diamond (carbon), B–Al defect pair (B$_\text{C}$–Al$_\text{C}$), charge +1, spin 1/2, about Cs symmetry, nucleus: C with 4 C at 1.53 to 1.54 Å, 2.37 Å from the atom with the most spin, mean of 2 alike; PBEsol on HSE06 geometries (remark: probably depends on the cell's size); isotropic ¹³C hyperfine coupling a 6.93 MHz; axial ¹³C hyperfine coupling b (A∥ = a + 2b) 3.88 MHz; net spin on the atom (in its Voronoi cell) 0.026 electrons
3C-silicon carbide in F$\bar{4}$3m, #216, vacancy–B defect pair (v$_\text{Si}$–B$_\text{Si}$), 3C polytype, charge -1, spin 1, about Cs symmetry, nucleus: C with 1 B at 1.79 Å and 3 Si at 1.88 Å, 6.25 Å from the atom with the most spin; HSE06 (remark: the ground state is unsure; may be spin-contaminated); isotropic ¹³C hyperfine coupling a -17.2 MHz; axial ¹³C hyperfine coupling b (A∥ = a + 2b) -1.53 MHz; net spin on the atom (in its Voronoi cell) -0.035 electrons; net s spin on the atom (in its PAW sphere) -0.005 electrons; net p spin on the atom (in its PAW sphere) -0.018 electrons